Computed values

| Crystal | Space group | System | Theory | Remark | Result |
|---|---|---|---|---|---|
| U₂W | I4/mmm | (100) surface plane, 6.8-Å-thick slab | HSE12s | - | density of states within about 0.2 eV of the Fermi level 1.410 states/eV per atom |
| HfNbCSn | P6₃mc | (112̄0) surface plane, 8.1-Å-thick slab | mBEEF | - | density of states within about 0.2 eV of the Fermi level 0.477 states/eV per atom |
| PuSi | Pnma | (001) surface plane, 5.6-Å-thick slab | GGA-PBEsol | - | density of states within about 0.2 eV of the Fermi level 3.240 states/eV per atom; spin polarisation near the Fermi level 93.72 % |
| Mg8Pt2Ni | C2/m | (110) surface, 4.3 Å film | WC | - | density of states within about 0.2 eV of the Fermi level 0.441 states/eV per atom |
| CoPd2 | Immm | (001) surface, 16.2 Å film | GGA-PBEsol | - | density of states within about 0.2 eV of the Fermi level 1.071 states/eV per atom; spin polarisation near the Fermi level -71.97 %; largest spin moment on one atom 2.064 μB |
| Sc₄AgZn₅ | P4/mmm | (110) surface plane, 9.3-Å-thick slab | HSEsol | - | density of states within about 0.2 eV of the Fermi level 0.612 states/eV per atom |
| RhAsTe | P2₁/c | (010) surface plane, 9.3-Å-thick slab | r²SCAN | - | density of states within about 0.2 eV of the Fermi level 0.329 states/eV per atom |
| HfAg₃ | P4/nmm | (100) surface plane, 4.8-Å-thick slab | r²SCAN | - | density of states within about 0.2 eV of the Fermi level 0.552 states/eV per atom |
| MgYNi₂Si₂ | P3̄m1 | (101̄0) surface plane, 10.5-Å-thick slab | GGA-PBEsol | - | density of states within about 0.2 eV of the Fermi level 0.657 states/eV per atom |
| Fe₃CoNi | - | thin (112̄0)-oriented layer, t ≈ 7 Å, outermost Fe atoms replaced with Ru | r²SCAN | - | density of states within about 0.2 eV of the Fermi level 0.727 states/eV per atom; spin polarisation near the Fermi level -55.52 %; largest spin moment on one atom 2.992 μB |
| AuIn6Bi2 | P2/m | - | MS1 | - | density of states within about 0.2 eV of the Fermi level 0.423 states/eV per atom |
| Be₂Zr | P6/mmm | (112̄0) surface plane, 9.5-Å-thick slab | r2SCAN+D3(BJ) | - | density of states within about 0.2 eV of the Fermi level 0.915 states/eV per atom |
| ordered TaW₄.₅Mo₀.₅ | - | thin (101̄0)-oriented layer, approximately 8 Å thick, {211} in cubic notation, with cobalt replacing the outermost tungsten | GGA-PBEsol | - | density of states within about 0.2 eV of the Fermi level 1.096 states/eV per atom; spin polarisation near the Fermi level 4.42 %; largest spin moment on one atom 0.816 μB |
| BaIrP | Cmce | (110) surface, 9.1 Å film | r²SCAN | doubtful | density of states within about 0.2 eV of the Fermi level 0.370 states/eV per atom |
| BaAu₂Sn₂ | P4/nmm | - | GGA-PBEsol | doubtful | density of states within about 0.2 eV of the Fermi level 0.489 states/eV per atom |
| Ru4Ir4Ni | I4/mmm | (110) surface, 11.3 Å film | r2SCAN+rVV10 | - | density of states within about 0.2 eV of the Fermi level 1.109 states/eV per atom |
| TiPt₂ | - | thin (010)-oriented layer, ~8 Å thick | WC | - | density of states within about 0.2 eV of the Fermi level 1.096 states/eV per atom |
| La₂Cu₂Ga | P4/mbm | (101) surface plane, 5.2-Å-thick slab | optB86b-vdW | doubtful | density of states within about 0.2 eV of the Fermi level 0.883 states/eV per atom |
| CoPt3 | R-3m | (11-20) surface, 5.4 Å film | optB88-vdW | - | density of states within about 0.2 eV of the Fermi level 1.450 states/eV per atom; spin polarisation near the Fermi level -20.85 %; largest spin moment on one atom 2.091 μB |
| ScTiIrNi | F4̄3m | - | HSE06 | - | density of states within about 0.2 eV of the Fermi level 0.547 states/eV per atom; mean Fermi velocity 4.684 10⁵ m/s |
| Nb₃MoCN₂ | Immm | - | r²SCAN | - | density of states within about 0.2 eV of the Fermi level 0.371 states/eV per atom |
| BaCa6 | R-3 | (11-20) surface, 8.2 Å film | AM05 | - | density of states within about 0.2 eV of the Fermi level 1.112 states/eV per atom |
| La₂YSb₂ | P4/mbm | - | r²SCAN | - | density of states within about 0.2 eV of the Fermi level 1.009 states/eV per atom |
| La6IrCo | R-3 | - | GGA-PBEsol | - | density of states within about 0.2 eV of the Fermi level 1.071 states/eV per atom |
| SrMgPd₄Sn₂ | R3̄m | (112̄0) surface plane, 11.3-Å-thick slab | HSE06 | doubtful | density of states within about 0.2 eV of the Fermi level 0.365 states/eV per atom |
| Co₃Si | Pmmn | - | WC | - | density of states within about 0.2 eV of the Fermi level 1.108 states/eV per atom; spin polarisation near the Fermi level -45.03 %; largest spin moment on one atom 1.077 μB |
| La₃Au₂Si₄ | C2/m | (110) surface plane, 7.9-Å-thick slab | LDA | - | density of states within about 0.2 eV of the Fermi level 0.432 states/eV per atom |
| Sc₄Co₂Au | - | thin (0001)-oriented layer, slab thickness of about 14 Å, indexed in the ordered cell, Sc atoms nearest the surface replaced with Zr | WC | - | density of states within about 0.2 eV of the Fermi level 0.662 states/eV per atom |
| Fe3PtNi3 | I4mm | (100) surface, 6.4 Å film | HSE06 | - | density of states within about 0.2 eV of the Fermi level 0.249 states/eV per atom; spin polarisation near the Fermi level 2.06 %; largest spin moment on one atom 3.427 μB |
| Zr₂AgAl₂ | P4/mbm | (100) surface plane, 16.6-Å-thick slab | rev-vdW-DF2 | - | density of states within about 0.2 eV of the Fermi level 0.622 states/eV per atom |
| Y₂Sb | - | thin (001)-oriented layer, t ≈ 8 Å, outermost Y atoms replaced with Sc | HSE06 | - | density of states within about 0.2 eV of the Fermi level 0.805 states/eV per atom |
| Fe₆CoPt₂Ni | P4mm | (110) surface plane, 3.8-Å-thick slab | HSE06 | - | density of states within about 0.2 eV of the Fermi level 0.230 states/eV per atom; spin polarisation near the Fermi level -13.40 %; largest spin moment on one atom 3.575 μB |